{"compound": "zinc-doped Hf0.5Zr0.5O2 in the polar Pca2_1 phase, Zn on 3.12% of cation sites with compensating V_O on 1.56% of O sites", "system": "(111) film, -2% biaxial strain, Zr16Hf15ZnO63 SQS cell, homogeneous polarization switching via the tetragonal phase", "method": "DFT-PBEsol", "remark": "the same calculation in r2SCAN+rVV10 missed its lab check; the tetragonal structure is distorted; real films switch at far lower fields", "Ec (intrinsic, max. path slope, forward) [MV/cm]": 12.7, "homogeneous-switching coercive field from the path's steepest slope, backward [MV/cm]": 8.2}
{"compound": "sodium-doped HfO2 in the polar Pca2_1 phase, Na on 6.25% of cation sites with compensating V_O on 4.69% of O sites", "system": "fully relaxed, one Hf30Na2O61 SQS, uniform switching through the tetragonal P4_2/nmc structure", "method": "DFT-PBEsol", "remark": "the same calculation in r2SCAN+rVV10 missed its lab check; the tetragonal structure is distorted; real films switch at far lower fields", "Ec (intrinsic, max. path slope, forward) [MV/cm]": 8.9, "homogeneous-switching coercive field from the path's steepest slope, backward [MV/cm]": 12.9}
{"compound": "yttrium-doped HfO2 in the polar Pca2_1 phase, Y on 6.25% of cation sites with compensating V_O on 1.56% of O sites", "system": "(001) film, +1% biaxial strain, Hf30Y2O63 SQS cell, homogeneous polarization switching with polar and spacer layers interchanged", "method": "DFT (LDA)", "remark": "the same calculation in r2SCAN+rVV10 missed its lab check; real films switch at far lower fields", "Ec (intrinsic, max. path slope, forward) [MV/cm]": 22.7, "homogeneous-switching coercive field from the path's steepest slope, backward [MV/cm]": 19.6}
{"compound": "polar o-ZrO2 with 12.5% of the cations replaced by Ti", "system": "(111)-oriented film at -2% epitaxial strain, biaxial, one Zr28Ti4O64 special quasirandom structure, uniform switching through the Pbcm phase, oxygen ions passing through the cation planes", "method": "DFT (LDA)", "remark": "the same calculation in r2SCAN+rVV10 missed its lab check; real films switch at far lower fields", "Ec (intrinsic, max. path slope, forward) [MV/cm]": 11.6, "homogeneous-switching coercive field from the path's steepest slope, backward [MV/cm]": 11.3}
{"compound": "cation-codoped polar orthorhombic Hf0.5Zr0.5O2 containing Ba (6.25% of cation sites) and W (6.25% of cation sites)", "system": "fully relaxed, one Hf14Zr14Ba2W2O64 SQS, uniform switching through the tetragonal P4_2/nmc structure", "method": "DFT-PBEsol", "remark": "the same calculation in r2SCAN+rVV10 missed its lab check; the tetragonal structure is distorted; real films switch at far lower fields", "Ec (intrinsic, max. path slope, forward) [MV/cm]": 10.1, "homogeneous-switching coercive field from the path's steepest slope, backward [MV/cm]": 11.9}
{"compound": "cation-codoped polar orthorhombic HfO2 containing Si (3.12% of cation sites) and Ti (3.12% of cation sites)", "system": "fully relaxed, one Hf30SiTiO64 SQS, uniform shift-across (SA) switching path through Pbcm, O passing through the cation planes", "method": "DFT-PBEsol", "remark": "the same calculation in r2SCAN+rVV10 missed its lab check; real films switch at far lower fields", "Ec (intrinsic, max. path slope, forward) [MV/cm]": 17.7, "homogeneous-switching coercive field from the path's steepest slope, backward [MV/cm]": 20.2}
{"compound": "polar orthorhombic (Pca21) HfO2 with Sr on 3.12% of the cation sites and W on 3.12% of the cation sites", "system": "stress-free, one quasi-random Hf30SrWO64 cell, uniform polarization reversal with the polar and spacer layers swapping roles", "method": "r2SCAN+rVV10", "remark": "this method missed its lab check; another path to the same state is lower; real films switch at far lower fields", "Ec (intrinsic, max. path slope, forward) [MV/cm]": 11.4, "homogeneous-switching coercive field from the path's steepest slope, backward [MV/cm]": 12.8}
{"compound": "Zn and Ti co-doped wurtzite AlN (16.7% and 16.7% of cation sites, respectively)", "system": "(0001)-oriented film at +2% epitaxial strain, biaxial, one Al32Zn8Ti8N48 special quasirandom structure, uniform switching through the hexagonal layered (h-BN-type) phase", "method": "DFT-r2SCAN", "remark": "the same calculation in r2SCAN+rVV10 missed its lab check; real films switch at far lower fields", "Ec (intrinsic, max. path slope, forward) [MV/cm]": 20.8, "homogeneous-switching coercive field from the path's steepest slope, backward [MV/cm]": 20.1}
{"compound": "polar o-HfO2 with 12.5% of the cations replaced by Ce", "system": "(001) film, -2% biaxial strain, Hf28Ce4O64 SQS cell, homogeneous polarization switching with polar and spacer layers interchanged", "method": "DFT (LDA)", "remark": "the same calculation in r2SCAN+rVV10 missed its lab check; real films switch at far lower fields", "Ec (intrinsic, max. path slope, forward) [MV/cm]": 13.0, "homogeneous-switching coercive field from the path's steepest slope, backward [MV/cm]": 11.2}
{"compound": "gadolinium-doped Hf0.75Zr0.25O2 in the polar Pca2_1 phase, Gd on 12.5% of cation sites with compensating V_O on 3.12% of O sites", "system": "fully relaxed, one Hf21Zr7Gd4O62 SQS, uniform shift-across (SA) switching path through Pbcm, O passing through the cation planes", "method": "r2SCAN+rVV10", "remark": "this method missed its lab check; real films switch at far lower fields", "Ec (intrinsic, max. path slope, forward) [MV/cm]": 20.7, "homogeneous-switching coercive field from the path's steepest slope, backward [MV/cm]": 30.0}
{"compound": "polar orthorhombic (Pca21) ZrO2 with La on 6.25% of the cation sites and compensating vacancies on 1.56% of the O sites", "system": "(001) film at 0% biaxial strain, one quasi-random Zr30La2O63 cell, uniform polarization reversal with the polar and spacer layers swapping roles", "method": "r2SCAN+rVV10", "remark": "this method missed its lab check; real films switch at far lower fields", "Ec (intrinsic, max. path slope, forward) [MV/cm]": 8.0, "homogeneous-switching coercive field from the path's steepest slope, backward [MV/cm]": 2.4}
{"compound": "Mg and Sn co-doped wurtzite GaN (12.5% and 12.5% of cation sites, respectively)", "system": "zero external stress, single Ga36Mg6Sn6N48 SQS cell, concerted ferroelectric switching via layered hexagonal geometry", "method": "DFT (LDA)", "remark": "the same calculation in r2SCAN+rVV10 missed its lab check; real films switch at far lower fields", "Ec (intrinsic, max. path slope, forward) [MV/cm]": 32.7, "homogeneous-switching coercive field from the path's steepest slope, backward [MV/cm]": 32.8}
{"compound": "scandium-doped ZrO2 in the polar Pca2_1 phase, Sc on 12.5% of cation sites with compensating V_O on 3.12% of O sites", "system": "(001)-oriented film at 0% epitaxial strain, biaxial, one Zr28Sc4O62 special quasirandom structure, uniform switching through the Pbcm phase, oxygen ions passing through the cation planes", "method": "DFT-r2SCAN", "remark": "the same calculation in r2SCAN+rVV10 missed its lab check; real films switch at far lower fields", "Ec (intrinsic, max. path slope, forward) [MV/cm]": 18.7, "homogeneous-switching coercive field from the path's steepest slope, backward [MV/cm]": 17.6}
{"compound": "polar orthorhombic (Pca21) Hf0.5Zr0.5O2 with Sr on 3.12% of the cation sites and compensating vacancies on 1.56% of the O sites", "system": "(001) film at +2% biaxial strain, one quasi-random Zr16Hf15SrO63 cell, uniform polarization reversal with oxygen crossing the cation planes, through Pbcm", "method": "DFT-r2SCAN", "remark": "the same calculation in r2SCAN+rVV10 missed its lab check; real films switch at far lower fields", "Ec (intrinsic, max. path slope, forward) [MV/cm]": 17.0, "homogeneous-switching coercive field from the path's steepest slope, backward [MV/cm]": 17.0}
{"compound": "wurtzite AlN with Mg on 6.25% of the cation sites and W on 2.08% of the cation sites", "system": "stress-free, one quasi-random Al44Mg3WN48 cell, uniform polarization reversal through the layered hexagonal structure", "method": "DFT-PBEsol", "remark": "the same calculation in r2SCAN+rVV10 missed its lab check; real films switch at far lower fields", "Ec (intrinsic, max. path slope, forward) [MV/cm]": 21.7, "homogeneous-switching coercive field from the path's steepest slope, backward [MV/cm]": 22.9}
{"compound": "GaN (wurtzite), Gd content 33.3% of cation sites", "system": "(0001)-oriented film at -2% epitaxial strain, biaxial, one Ga32Gd16N48 special quasirandom structure, uniform switching through the hexagonal layered (h-BN-type) phase", "method": "DFT-r2SCAN", "remark": "the same calculation in r2SCAN+rVV10 missed its lab check; real films switch at far lower fields", "Ec (intrinsic, max. path slope, forward) [MV/cm]": 37.0, "homogeneous-switching coercive field from the path's steepest slope, backward [MV/cm]": 35.6}
{"compound": "wurtzite Zn0.67Mg0.33O with Ge on 4.17% of the cation sites and compensating vacancies on 4.17% of the cation sites", "system": "stress-free, one quasi-random Zn28Mg16Ge2O48 cell, uniform polarization reversal through the layered hexagonal structure", "method": "DFT (LDA)", "remark": "the same calculation in r2SCAN+rVV10 missed its lab check; real films switch at far lower fields", "Ec (intrinsic, max. path slope, forward) [MV/cm]": 7.2, "homogeneous-switching coercive field from the path's steepest slope, backward [MV/cm]": 7.7}
{"compound": "polar o-Hf0.5Zr0.5O2 with 12.5% of the cations replaced by Ce", "system": "(111)-oriented film at +2% epitaxial strain, biaxial, one Hf14Zr14Ce4O64 special quasirandom structure, uniform switching through the Pbcm phase, oxygen ions passing through the cation planes", "method": "DFT-PBEsol", "remark": "the same calculation in r2SCAN+rVV10 missed its lab check; real films switch at far lower fields", "Ec (intrinsic, max. path slope, forward) [MV/cm]": 15.3, "homogeneous-switching coercive field from the path's steepest slope, backward [MV/cm]": 15.7}
{"compound": "Hf0.5Zr0.5O2 in space group Pca2₁ (No. 29)", "system": "(011) film, 0% biaxial strain, Hf16Zr16O64 SQS cell, homogeneous polarization switching via the tetragonal phase", "method": "DFT (LDA)", "remark": "the same calculation in r2SCAN+rVV10 missed its lab check; real films switch at far lower fields", "Ec (intrinsic, max. path slope, forward) [MV/cm]": 14.5, "homogeneous-switching coercive field from the path's steepest slope, backward [MV/cm]": 14.4}
{"compound": "Sr and Si co-doped wurtzite AlN (12.5% and 12.5% of cation sites, respectively)", "system": "zero external stress, single Al36Sr6Si6N48 SQS cell, concerted ferroelectric switching via layered hexagonal geometry", "method": "DFT (LDA)", "remark": "the same calculation in r2SCAN+rVV10 missed its lab check; real films switch at far lower fields", "Ec (intrinsic, max. path slope, forward) [MV/cm]": 36.6, "homogeneous-switching coercive field from the path's steepest slope, backward [MV/cm]": 35.2}
{"compound": "cation-codoped polar orthorhombic Hf0.5Zr0.5O2 containing Ge (6.25% of cation sites) and Ti (6.25% of cation sites)", "system": "fully relaxed, one Hf14Zr14Ge2Ti2O64 SQS, uniform shift-across (SA) switching path through Pbcm, O passing through the cation planes", "method": "DFT-r2SCAN", "remark": "the same calculation in r2SCAN+rVV10 missed its lab check; real films switch at far lower fields", "Ec (intrinsic, max. path slope, forward) [MV/cm]": 16.2, "homogeneous-switching coercive field from the path's steepest slope, backward [MV/cm]": 16.7}
{"compound": "cation-codoped polar orthorhombic HfO2 containing Y (12.5% of cation sites) and W (6.25% of cation sites)", "system": "unstressed, a single quasi-random Hf26Y4W2O64 supercell, uniform P reversal in which polar and spacer layers trade places", "method": "r2SCAN+rVV10", "remark": "this method missed its lab check; another path to the same state is lower; real films switch at far lower fields", "Ec (intrinsic, max. path slope, forward) [MV/cm]": 12.4, "homogeneous-switching coercive field from the path's steepest slope, backward [MV/cm]": 12.7}
{"compound": "polar orthorhombic (Pca21) Hf0.5Zr0.5O2 with Ca on 6.25% of the cation sites and compensating vacancies on 3.12% of the O sites", "system": "(111) film at -2% biaxial strain, one quasi-random Hf15Zr15Ca2O62 cell, uniform polarization reversal with the polar and spacer layers swapping roles", "method": "DFT (LDA)", "remark": "the same calculation in r2SCAN+rVV10 missed its lab check; real films switch at far lower fields", "Ec (intrinsic, max. path slope, forward) [MV/cm]": 11.3, "homogeneous-switching coercive field from the path's steepest slope, backward [MV/cm]": 3.3}
{"compound": "cation-codoped polar orthorhombic ZrO2 containing Zn (6.25% of cation sites) and Mo (6.25% of cation sites)", "system": "unstressed, a single quasi-random Zr28Zn2Mo2O64 supercell, uniform P reversal in which polar and spacer layers trade places", "method": "DFT-r2SCAN", "remark": "the same calculation in r2SCAN+rVV10 missed its lab check; real films switch at far lower fields", "Ec (intrinsic, max. path slope, forward) [MV/cm]": 4.1, "homogeneous-switching coercive field from the path's steepest slope, backward [MV/cm]": 5.1}
{"compound": "Be and Ti co-doped wurtzite AlN (12.5% and 12.5% of cation sites, respectively)", "system": "zero external stress, single Al36Be6Ti6N48 SQS cell, concerted ferroelectric switching via layered hexagonal geometry", "method": "DFT (LDA)", "remark": "the same calculation in r2SCAN+rVV10 missed its lab check; real films switch at far lower fields", "Ec (intrinsic, max. path slope, forward) [MV/cm]": 15.1, "homogeneous-switching coercive field from the path's steepest slope, backward [MV/cm]": 15.8}
{"compound": "cation-codoped polar orthorhombic HfO2 containing Al (6.25% of cation sites) and Nb (6.25% of cation sites)", "system": "(001) film, 0% biaxial strain, Hf28Al2Nb2O64 SQS cell, homogeneous polarization switching with polar and spacer layers interchanged", "method": "DFT-PBEsol", "remark": "the same calculation in r2SCAN+rVV10 missed its lab check; real films switch at far lower fields", "Ec (intrinsic, max. path slope, forward) [MV/cm]": 23.7, "homogeneous-switching coercive field from the path's steepest slope, backward [MV/cm]": 21.9}
{"compound": "polar orthorhombic (Pca21) Hf0.5Zr0.5O2 with Be on 3.12% of the cation sites and compensating vacancies on 1.56% of the O sites", "system": "(111) film at -2% biaxial strain, one quasi-random Zr16Hf15BeO63 cell, uniform polarization reversal with oxygen crossing the cation planes, through Pbcm", "method": "DFT (LDA)", "remark": "the same calculation in r2SCAN+rVV10 missed its lab check; real films switch at far lower fields", "Ec (intrinsic, max. path slope, forward) [MV/cm]": 15.8, "homogeneous-switching coercive field from the path's steepest slope, backward [MV/cm]": 17.5}
{"compound": "lithium-doped HfO2 in the polar Pca2_1 phase, Li on 6.25% of cation sites with compensating V_O on 4.69% of O sites", "system": "fully relaxed, one Hf30Li2O61 SQS, uniform shift-across (SA) switching path through Pbcm, O passing through the cation planes", "method": "r2SCAN+rVV10", "remark": "this method missed its lab check; real films switch at far lower fields", "Ec (intrinsic, max. path slope, forward) [MV/cm]": 21.9, "homogeneous-switching coercive field from the path's steepest slope, backward [MV/cm]": 17.9}
{"compound": "yttrium-doped Hf0.25Zr0.75O2 in the polar Pca2_1 phase, Y on 6.25% of cation sites with compensating V_O on 1.56% of O sites", "system": "fully relaxed, one Zr23Hf7Y2O63 SQS, uniform shift-across (SA) switching path through Pbcm, O passing through the cation planes", "method": "DFT (LDA)", "remark": "the same calculation in r2SCAN+rVV10 missed its lab check; real films switch at far lower fields", "Ec (intrinsic, max. path slope, forward) [MV/cm]": 17.1, "homogeneous-switching coercive field from the path's steepest slope, backward [MV/cm]": 15.9}
{"compound": "polar o-phase ZrO2 (Pca21, No. 29) with anion-site fractions of 1.56% N and 1.56% H", "system": "Pbcm-mediated uniform switching, O displaced through the metal planes, Zr32O62NH supercell, no external stress", "method": "r2SCAN+rVV10", "remark": "this method missed its lab check; real films switch at far lower fields", "Ec (intrinsic, max. path slope, forward) [MV/cm]": 13.9, "homogeneous-switching coercive field from the path's steepest slope, backward [MV/cm]": 13.7}
{"compound": "Ga and La co-doped wurtzite AlN (16.7% and 16.7% of cation sites, respectively)", "system": "zero external stress, single Al32Ga8La8N48 SQS cell, concerted ferroelectric switching via layered hexagonal geometry", "method": "r2SCAN+rVV10", "remark": "this method missed its lab check; real films switch at far lower fields", "Ec (intrinsic, max. path slope, forward) [MV/cm]": 41.6, "homogeneous-switching coercive field from the path's steepest slope, backward [MV/cm]": 38.3}
{"compound": "barium-doped HfO2 in the polar Pca2_1 phase, Ba on 6.25% of cation sites with compensating V_O on 3.12% of O sites", "system": "(111)-oriented film at 0% epitaxial strain, biaxial, one Hf30Ba2O62 special quasirandom structure, uniform switching through the Pbcm phase, oxygen ions passing through the cation planes", "method": "DFT-PBEsol", "remark": "the same calculation in r2SCAN+rVV10 missed its lab check; real films switch at far lower fields", "Ec (intrinsic, max. path slope, forward) [MV/cm]": 20.1, "homogeneous-switching coercive field from the path's steepest slope, backward [MV/cm]": 17.2}